Computed values

With rVV10, we obtain for Ta2Mn3Al (Cmmm) a calculated electronic band gap of 0.00 eV.

With PET-OMat-S+D3(BJ) (machine-learned potential), we obtain for C8H7BrO2 (#2) (at 4 gigapascals) a lowest optical phonon frequency at Γ (imaginary shown as negative) of 73.19 cm^-1.

With r2SCAN-L, we obtain for TaTi5Fe2 (P-4m2) (remark: doubtful: it includes the strain energy of another functional's geometry) a formation enthalpy of 0.03 eV/atom.

With r²SCAN, we obtain for Ba3ZrTi2O9 (#25) (biaxial ε_∥ = +3%, (010) plane) a cell parameter a of 4.200 Å, a cell parameter along the b axis of 11.88 Å, a length of lattice vector c of 4.284 Å, a ρ of 5.774 g/cm3, a ⟨d_NN⟩ of 2.131 Å and a shortest bond length from O to its first coordination sphere of 1.801 Å.

With HSE06, we obtain for chalcopyrite LiInSe2 a calculated minimum direct band gap of 2.610 eV and a hole effective mass (harmonic mean over directions) of 0.538 mₑ. As measured, LiInSe2 (orthorhombic, Pna21) has a band gap of 2.86 eV (direct).

With r²SCAN, we obtain for Au4Cu3Hg (#139) (remark: without LO-TO splitting) a top zone-centre optical mode of 188 cm^-1.

With HLE17, we obtain for Nb2CoIrSi2 (#115) a hole effective mass (harmonic mean over directions) of 0.404 mₑ.

Calculations on Fe2Cr3O12 (P21/c) with r2SCAN+rVV10 (remark: not the ground state) yield a net magnetization of 0.59 μ_B/atom.

Calculations on Sn2AlTaO6 (#148) (constrained to the Ge2AlTaO6 lattice) with rev-vdW-DF2 yield a m_e* of 1.02 mₑ.

Calculations on Au3BiTe4 (#12) with LDA yield a D(E) averaged from about 0.2 eV below to about 0.2 eV above E_F of 0.335 states/eV per atom.

Calculations on Si5Ge6C (#6) (at 6 gigapascals) with rMS-RPBEl yield a D(E) averaged from about 0.4 eV below to about 0.4 eV above E_F of 0.057 states/eV per atom.

Calculations on GeO2 (Fm-3m) with PBEsol (remark: doubtful: two programs disagree under PBEsol) yield a total energy with respect to the C2/m structure of 529.2 meV per atom.

With HLE16, we obtain for Zr3Pd4Sb4 (#121) a calculated minimum direct band gap of 0.893 eV.

Calculations on In2GaAlP4 (#160) (+1.6% (0001) biaxial strain, out-of-plane dimension fixed) with PBE0 yield a calculated minimum direct band gap of 2.229 eV.

Calculations on Pd2Ag (#139) with rMS-RPBEl yield a D(E) averaged from about 0.2 eV below to about 0.2 eV above E_F of 1.081 states/eV per atom and an average v_F of 3.281 10⁵ m/s.

Calculations on Pt4AuCu5 (#123) with vdW-DF-C09 (remark: doubtful: it includes the strain energy of another functional's geometry) yield a formation enthalpy of -0.10 eV/atom.

With LAK, we obtain for YHfFe2CGe2 (#8) a D(E) averaged from about 0.2 eV below to about 0.2 eV above E_F of 0.429 states/eV per atom.

With MACE-MPA-0 (machine-learned potential), we obtain for GaIn3N2Sb2 (#6) (+2.4% [001] uniaxial strain) (remark: doubtful: it relaxed to a cell whose proportions differ from the given one's by over 8%) a mean atomic volume of 24.4 Å3/atom.

Calculations on TaWMo2S8 (#156) with PBEsol (remark: doubtful: it includes the strain energy of another functional's geometry) yield a formation enthalpy of -1.03 eV/atom.

Calculations on CsBaHgBi (#216) with TPSS yield a mean atomic volume of 41.4 Å3/atom.

With PET-MAD-S 1.6 (machine-learned potential), we obtain for PCl5 (P4/nmm) (remark: doubtful: it includes the strain energy of another functional's geometry) a formation enthalpy of -0.69 eV/atom. In the lab, PCl5 (P4/n) shows a formation enthalpy of -463 kJ/mol, or -0.799 eV/atom (298 K).

Calculations on USb2 (#129) with HSE06 (remark: not the ground state) yield a D(E) averaged from about 0.2 eV below to about 0.2 eV above E_F of 0.299 states/eV per atom, a spin polarization near E_F of 6.32 % and a maximum spin magnetic moment on a single atom of 2.041 μ_B. Experiment gives it an ordered moment of 1.9 μB (ZrSiS type, for U).

Calculations on CdSnSTe (#6) with PBEsol yield a mean atomic volume of 25.7 Å3/atom.

With SCAN+rVV10, we obtain for Ba2IrZnS6 (#225) a mean atomic volume of 21.9 Å3/atom.

With LDA, we obtain for Sc5MnPd4 (#123) (ferromagnetic) a net magnetization of 0.08 μ_B/atom.

Calculations on TiPt7 (#139) (biaxial ε_∥ = -0.5%, (001) plane) with GFN1-xTB (tight binding) yield a strain-induced change in total energy of 0.612 meV per atom and a direction-averaged in-plane stress σ_ip (positive for tension) of -0.644 GPa.

With r²SCAN, we obtain for Ca2PdAu3In2 (#156) (biaxial ε_∥ = +2%, (0001) plane) a mean atomic volume of 22.3 Å3/atom.

Calculations on Cs2YbBrCl3 (Cmme) with HSE06 yield a ρ of 3.938 g/cm3, a ⟨d_NN⟩ of 2.928 Å, a cell parameter a of 7.770 Å, a cell parameter along the b axis of 17.31 Å and a length of lattice vector c of 7.840 Å.

With PBEsol, we obtain for Pd6Mn5Fe (#12) (remark: not the ground state; doubtful: the run may have ended in a false, metastable or unconverged electronic or spin state) a net magnetization of 2.01 μ_B/atom.

With PBEsol, we obtain for Pb2CoTeO6 (#148) (+3.6% [0001] uniaxial strain) (remark: doubtful: the gap is so narrow that the bands may be crossed or inverted) a calculated electronic band gap of 0.13 eV.

Calculations on In3Al2P3As2 (R3m) (-2.4% biaxial strain in the (0001) plane) with HSE06 yield a mean atomic volume of 23.7 Å3/atom.

With rev-vdW-DF2, we obtain for MnGeTe3 (#148) (ferromagnetic) a mean atomic volume of 27.0 Å3/atom.